We ran r2SCAN on monoclinic RbKPbO3 (space group C2/c) and found that its atomic volume is 20 Å^3/atom.